{"formula": "TaMoS3Se", "sg": "Pmc21, no. 26", "xc": "r²SCAN+D3(BJ)", "volume per atom [Å³ per atom]": 19}
{"formula": "Ag3TeSe3Cl", "sg": "R3m", "xc": "GGA-PBEsol", "volume per atom [Å³ per atom]": 27}